Calculations on F on O's site in amorphous In-Ga oxide (In:Ga = 1:1) (charge +1, as a fluoride ion, with F bonded to Ga at 1.94 Å, In at 2.14 Å, In at 2.44 Å) with DFT-r2SCAN (remark: a learned potential made the glass) yield a highest local vibrational mode frequency of the defect (harmonic, frozen host) of 445 1/cm and a q_Bader of that F of -0.79 e.
Calculations on a single Cl-for-O substitution in an amorphous oxide with cation composition In:Ga:Zn = 1:3:2 (charge +1, as a chloride ion, with Cl bonded to Ga at 2.29 Å, In at 2.55 Å, In at 2.80 Å) with DFT-r2SCAN (remark: a learned potential made the glass) yield a highest local vibrational mode frequency of the defect (harmonic, frozen host) of 331 1/cm and a q_Bader of that Cl of -0.63 e.
Calculations on interstitial O in a-InGaZnO4 at a reduced density of 5.24 g/cm³ (charge -2, as an oxide ion, with O bonded to In at 2.13 Å, In at 2.14 Å, In at 2.18 Å) with DFT-r2SCAN (remark: a learned potential made the glass) yield a highest local vibrational mode frequency of the defect (harmonic, frozen host) of 516 1/cm and a q_Bader of that O of -1.29 e.
Calculations on O interstitial in amorphous In-Zn-O (In:Zn = 5:1) (charge -2, as an oxide ion, with O bonded to In at 2.12 Å, In at 2.13 Å, In at 2.20 Å, Zn at 2.41 Å, In at 2.55 Å) with DFT-r2SCAN (remark: a learned potential made the glass) yield a highest local vibrational mode frequency of the defect (harmonic, frozen host) of 523 1/cm and a q_Bader of that O of -1.29 e.
With DFT-r2SCAN, we obtain for a single F-for-O substitution in an amorphous oxide with cation composition In:Ga:Zn = 1:2:1 (charge -1, as a fluoride ion, with two electrons trapped near it, with F bonded to In at 2.16 Å, In at 2.22 Å, In at 2.59 Å) (remark: a learned potential made the glass; the ion has left its site, so it's more like an interstitial near a neutral vacancy) a highest local vibrational mode frequency of the defect (harmonic, frozen host) of 337 1/cm and a q_Bader of that F of -0.80 e.
With DFT-r2SCAN, we obtain for a single N-for-O substitution in an amorphous oxide with cation composition In:Ga:Zn = 10:1:1 (charge -1, as a nitride ion, with N bonded to Ga at 1.88 Å, In at 2.16 Å, In at 2.20 Å) (remark: a learned potential made the glass; in a larger cell the conduction band may take its electrons) a highest local vibrational mode frequency of the defect (harmonic, frozen host) of 630 1/cm and a q_Bader of that N of -1.56 e.
Calculations on F interstitial in amorphous In-Zn-O (In:Zn = 1:5) (charge -1, as a fluoride ion, with F bonded to Zn at 2.10 Å, In at 2.21 Å, In at 2.28 Å) with DFT-r2SCAN (remark: a learned potential made the glass) yield a highest local vibrational mode frequency of the defect (harmonic, frozen host) of 356 1/cm and a q_Bader of that F of -0.80 e.
Calculations on O interstitial in amorphous Ga-Zn-O (Ga:Zn = 5:1) (charge -2, as an oxide ion, with O bonded to Ga at 1.78 Å, Zn at 2.00 Å, Zn at 2.04 Å) with DFT-r2SCAN (remark: a learned potential made the glass) yield a highest local vibrational mode frequency of the defect (harmonic, frozen host) of 723 1/cm and a q_Bader of that O of -1.31 e.
Calculations on one extra H2O molecule (intact or dissociated into two OH groups) in amorphous In-Ga-Zn-O (In:Ga:Zn = 5:1:6) (charge 0, as two hydroxyls, with O bonded to Zn at 2.01 Å, Zn at 2.18 Å, In at 2.21 Å, and O bonded to Ga at 2.04 Å, In at 2.35 Å, Zn at 2.38 Å) with DFT-r2SCAN (remark: a learned potential made the glass) yield a highest local vibrational mode frequency of the defect (harmonic, frozen host) of 3683 1/cm and an average net Bader charge on that O of -1.27 e.
With DFT-r2SCAN, we obtain for N on O's site in amorphous In-Ga oxide (In:Ga = 1:5) (charge -1, as a nitride ion, with N bonded to Ga at 1.92 Å, Ga at 1.98 Å, Ga at 1.99 Å, In at 2.16 Å) (remark: a learned potential made the glass) a highest local vibrational mode frequency of the defect (harmonic, frozen host) of 684 1/cm and a q_Bader of that N of -1.60 e.
With DFT-r2SCAN, we obtain for Cl on O's site in amorphous In-Ga-Zn oxide (In:Ga:Zn = 3:1:1) (charge +1, as a chloride ion, with Cl bonded to Ga at 2.26 Å, In at 2.46 Å, In at 2.75 Å) (remark: a learned potential made the glass) a highest local vibrational mode frequency of the defect (harmonic, frozen host) of 307 1/cm and a q_Bader of that Cl of -0.59 e.
Calculations on the O-site F dopant in a-Ga2O3 (charge -1, as a fluoride ion, with two electrons trapped near it, with F bonded to Ga at 1.80 Å, Ga at 2.12 Å) with DFT-r2SCAN (remark: a learned potential made the glass; the ion has left its site, so it's more like an interstitial near a neutral vacancy) yield a highest local vibrational mode frequency of the defect (harmonic, frozen host) of 559 1/cm and a q_Bader of that F of -0.78 e.
Calculations on a single F-for-O substitution in an amorphous oxide with cation composition In:Ga:Zn = 1:4:1 (charge -1, as a fluoride ion, with two electrons trapped near it, with F bonded to Ga at 1.90 Å, Ga at 2.11 Å) with DFT-r2SCAN (remark: a learned potential made the glass; the ion has left its site, so it's more like an interstitial near a neutral vacancy) yield a highest local vibrational mode frequency of the defect (harmonic, frozen host) of 425 1/cm and a q_Bader of that F of -0.80 e.
Calculations on interstitial F in amorphous In-Ga-Zn oxide (In:Ga:Zn = 1:1:2) (charge -1, as a fluoride ion, with F bonded to Zn at 2.27 Å, In at 2.29 Å, In at 2.31 Å) with DFT-r2SCAN (remark: a learned potential made the glass) yield a highest local vibrational mode frequency of the defect (harmonic, frozen host) of 316 1/cm and a q_Bader of that F of -0.81 e.
Calculations on the F-for-O substitution in amorphous In-Zn oxide with 1 In to every 3 Zn (charge -1, as a fluoride ion, with two electrons trapped near it, with F bonded to In at 2.14 Å, In at 2.18 Å, In at 2.20 Å) with DFT-r2SCAN (remark: a learned potential made the glass; in a larger cell the conduction band may take its electrons) yield a highest local vibrational mode frequency of the defect (harmonic, frozen host) of 420 1/cm and a q_Bader of that F of -0.79 e.
Calculations on interstitial Cl in amorphous In2O3 (charge -1, as a chloride ion, with Cl bonded to In at 2.67 Å, In at 2.73 Å, In at 2.75 Å, In at 2.77 Å, In at 2.90 Å) with DFT-r2SCAN (remark: a learned potential made the glass) yield a highest local vibrational mode frequency of the defect (harmonic, frozen host) of 278 1/cm and a q_Bader of that Cl of -0.69 e.
Calculations on O interstitial in amorphous In-Ga-Zn-O (In:Ga:Zn = 4:1:1) (charge -2, as an oxide ion, with O bonded to Ga at 1.92 Å, In at 2.09 Å, Ga at 2.23 Å, In at 2.24 Å) with DFT-r2SCAN (remark: a learned potential made the glass) yield a highest local vibrational mode frequency of the defect (harmonic, frozen host) of 562 1/cm and a q_Bader of that O of -1.31 e.
Calculations on O interstitial in amorphous Ga-Zn-O (Ga:Zn = 1:1) (charge -2, as an oxide ion, with O bonded to Zn at 1.97 Å, Ga at 1.99 Å, Ga at 2.01 Å, Zn at 2.18 Å) with DFT-r2SCAN (remark: a learned potential made the glass) yield a highest local vibrational mode frequency of the defect (harmonic, frozen host) of 532 1/cm and a q_Bader of that O of -1.32 e.
Calculations on one extra H2O molecule (intact or dissociated into two OH groups) in amorphous In-Ga-Zn-O (In:Ga:Zn = 3:2:1) (charge 0, as two hydroxyls, with O bonded to Ga at 1.88 Å, In at 2.24 Å, and O bonded to Ga at 1.98 Å, In at 2.19 Å, In at 2.37 Å) with DFT-r2SCAN (remark: a learned potential made the glass) yield a highest local vibrational mode frequency of the defect (harmonic, frozen host) of 3367 1/cm and an average net Bader charge on that O of -1.30 e.
With DFT-r2SCAN, we obtain for N on O's site in amorphous In-Ga-Zn oxide (In:Ga:Zn = 2:3:1) (charge -1, as a nitride ion, with N bonded to Ga at 1.85 Å, Ga at 1.93 Å, Ga at 2.01 Å, In at 2.22 Å) (remark: a learned potential made the glass) a highest local vibrational mode frequency of the defect (harmonic, frozen host) of 752 1/cm and a q_Bader of that N of -1.62 e.
With DFT-r2SCAN, we obtain for interstitial F in amorphous In-Ga-Zn oxide (In:Ga:Zn = 2:2:1) (charge -1, as a fluoride ion, with F bonded to In at 2.18 Å, Ga at 2.22 Å, In at 2.46 Å) (remark: a learned potential made the glass) a highest local vibrational mode frequency of the defect (harmonic, frozen host) of 335 1/cm and a q_Bader of that F of -0.81 e.